Simulation summary

bare Mo(110) surface, MoO2Cl2 adsorbed on a full inhibitor layer of trimethylamine (bound by NMe3 → C3H8N* + ½ H2; 3.3 per nm²), in-plane cell area 1.54 nm² / r²SCAN+rVV10 / shortest O–Mo distance between the molecule and the surface (O in the molecule, Mo in the surface) 2.10 angstrom / nearest molecule-to-surface Mo-Mo distance 2.55 angstrom / height of the precursor's Mo relative to the undisturbed layer's topmost non-H atom -1.4 angstrom / adsorbate net charge from Bader analysis -2.67 e